Computed values

formula  space group  case  method  surface energy [J/m2]
Ca2TiRuO6  P2_1/c, no. 14  (11-3) surface plane  r²SCAN  1.32